DFT results

Σ59 (7-13)[11-2] symmetric tilt grain boundary in CsCl-type RuAl by RPBE (remark: not checked against measurements; may depend on the cell's size) => grain boundary energy 1.557 J m⁻²
gas-phase ion-pair formation e⁻ + ZrF4(py) → ZrF3(py)⁺ + F⁻ + e⁻, py: pyridine by PBE0-D3(BJ)//ωB97X-D3(BJ) (remark: not checked against measurements) => 0 K thermochemical limit for the reaction 8.73 eV
formation of Mo(CH3NCH2)(N(CH3)2)3* and H* from Mo(N(CH3)2)4* on the (110) surface of Mo with C preadsorbed at an areal density of 9.1 nm⁻², simulation cell of 1.75 nm² in the surface plane by harmonic transition-state theory on rev-vdW-DF2 (remark: this method missed its lab check on clean surfaces' barriers; the layer has a lower arrangement that the search missed; the surface itself rearranges; counts from the reactant's rearranged layer; may include a further rebuilding of the surface) => log10(reaction probability per collision from the gas) at 300 °C, site blocking by the layer ignored 0.0
β-Si3N4(0001) (NH2: 6.0 nm⁻², NH: 6.0 nm⁻²), band of the symmetric N-H stretch of weakly hydrogen-bonded NH2 bonded to Si (3 modes per cell) at the reacting site after the step N-H* + SiMe3(NMe2) → N-SiMe2(NMe2)* + CH4, lateral cell size 1.5 nm² by r²SCAN+rVV10 (remark: such values missed their lab check in r2SCAN+rVV10; the product may have lower forms) => intensity-weighted harmonic frequency ΣI_iω_i/ΣI_i 3486 1/cm, harmonic wavenumber with deuterium substituted for hydrogen 2521 1/cm
amorphous In-Ga-Zn oxide (In:Ga:Zn = 2:1:1), O atom (neighbours Zn at 1.88 Å (which has 4 O), In at 2.15 Å (5 O), In at 2.19 Å (5 O)), defect-free, quenched sample 4, 1 eV broadening, energy scale calibrated to ZnO's measured peak by r²SCAN with half a core hole (remark: not checked against measurements; a learned potential made the glass) => X-ray absorption cross-section σ at O K-edge peak 1 of 3 1.19 Mb, O K-edge XANES peak height (absolute cross section, 2nd of 3 peaks) 0.76 Mb, O K-edge XAS peak height (absolute cross section, 3rd of 3 peaks) 0.63 Mb
CaSn (Cmcm, no. 63), DFT-r2SCAN optimised structure, c_0 < a_0 < b_0 by PBEsol + Boltzmann transport with a constant mean free path (remark: not checked against measurements) => transverse orbital magnetoresistance Δρ/ρ at Bλ = 100 T nm (averaged over three axes) 0.69 %, transverse orbital magnetoresistance Δρ/ρ at Bλ = 1000 T nm (averaged over three axes) 25 %, orbital Δρ/ρ (B ∥ I, three-axis average, Bℓ = 100 T nm) 0.26 %, orbital Δρ/ρ (B ∥ I, three-axis average, Bℓ = 1000 T nm) 7.2 %
gas-phase reaction WO2I → WO2 + I by a collision-limit estimate on ωB97M(2)//PBE0-D3(BJ) with Lindemann falloff (remark: not checked against measurements) => log k upper limit (base 10, k in s⁻¹) at 300 °C and 100 Pa N2 -17.5
monoclinic ZrO2, Ir substituting for Zr, chemical potentials referenced to the elemental phases by r²SCAN with HSE06 band edges (remark: not checked against measurements) => defect formation enthalpy with the Fermi energy at midgap 10.26 eV, most stable charge state with the Fermi level at midgap 0.00 e
a-InGaZnO4 cooled at a rate of 3 × 10¹² K/s, Zn atom (bonded to 4 O at 1.87 to 2.08 Å), quenched, defect-free, sample ID 5 by r2SCAN (remark: such values missed their lab check; a learned potential made the glass) => nuclear quadrupole coupling constant C_Q of ⁶⁷Zn -27.3 MHz, electric-field-gradient (EFG) asymmetry η 0.76
bare Ru(0001), surface Ru atom (bonded to 9 Ru, and to Si of the adsorbate; level with the adsorbate-free surface's top heavy atom) beside reacted SiCl4 (split into Cl3Si (on Ru) and Cl (on Ru)), coverage 0.99 per nm² by RPBE ΔSCF on r²SCAN+rVV10 geometries (remark: its lab check passed, but had no case like this; other products may be lower) => E_B(Ru 3d5/2) (E_F = 0, calibrated to one experimental line) 279.62 eV, Ru 3d5/2 relative binding energy (substrate line set to zero) -0.37 eV
amorphous SiO2 with 4.1 OH per nm², H2 adsorbed on a full inhibitor layer of butylphosphonic acid (bound by BuPO3H2 + OH* → PC4H10O3* + H2O; 3.4 per nm²), 1.45 nm² cell by transition-state theory on optB88-vdW//r²SCAN+rVV10 (remark: r2SCAN+rVV10 missed its lab check on layers' densities and losses; one patch of a glass that a learned potential made; the slab has a lower form) => log10 k_des (k_des in s⁻¹) for desorption of the intact molecule at 150 °C 12.2, log10 k_des (k_des in s⁻¹) for desorption of the intact molecule at 250 °C 12.4, log10 k_des (k_des in s⁻¹) for desorption of the intact molecule at 350 °C 12.6, log10 k_des (k_des in s⁻¹) for desorption of the intact molecule at 450 °C 12.6
CH3CH2CH2CH3* → CH3CH2CH2CH2* + H* on N/Ti-terminated TiN(100) by harmonic transition-state theory on RPBE//rev-vdW-DF2 (remark: the reactant is unbound in this method, so this means little) => base-10 logarithm of the forward reaction rate constant in s⁻¹ at 200 °C -5.4, base-10 logarithm of the forward reaction rate constant in s⁻¹ at 300 °C -2.5, base-10 logarithm of the forward reaction rate constant in s⁻¹ at 400 °C -0.4
one Zn atom on free-standing monolayer h-BN with a 21.8° tilt boundary of pentagons and heptagons, with B-B bonds, where it lands from above by r²SCAN+rVV10 => Bader effective charge of Zn, positive for electron loss 0.07 e, site-projected moment of Zn (Hirshfeld scheme) 0.00 μ_B, net spin moment 0 μ_B, closest Zn–B distance 2.78 Å
Si in place of one Al atom 1.1 Å below the Al-terminated Al3Ta(110) surface by RPBE on rescaled rev-vdW-DF2 geometries (remark: the same calculation in rev-vdW-DF2 missed its lab check on pure metals) => substitutional energy of Si at the Al site (μ_Si and μ_Al from the pure solids) 0.16 eV, segregation energy relative to the equivalent site 4.0 Å below the surface (negative if this site is favored) 0.01 eV
glassy TiO2, reaction Ti-O + H2 → Ti-H + H-O of one molecule with one Ti-O bond, scission of a representative 1.92 Å bond, with 6 O around the attacked titanium and 3 Ti around the leaving oxygen, whose other bonds lie 97° and 155° from it by r²SCAN+rVV10 (remark: barely checked against measurements; a learned potential made the glass; other bonds change too; probably about 0.2 eV too low, to judge by coupled cluster on molecules; the search is unsure in glasses with a metal; reducing the cations instead may be far more favourable; the attacked bond doesn't fully break) => energy of the transition state with respect to the separated reactants (free molecule and glass) 2.07 eV, reaction barrier measured from the molecule's most stable state beside the bond 1.40 eV
the product complex of the gas-phase ligand exchange TaF5 + AlI3 → TaF4I + AlFI2, singlet by ωB97X-D3(BJ) => length of the Ta–F bond that is cleaved in the reaction 2.14 Å, Mayer bond order (MBO) of the Ta–F bond cleaved during the reaction 0.41, length of the Al–I bond that is cleaved in the reaction 5.15 Å, Mayer bond order (MBO) of the Al–I bond cleaved during the reaction 0.00, Ta–I separation for the bond created by the reaction 2.59 Å, MBO(Ta–I) for the bond formed during the reaction 1.31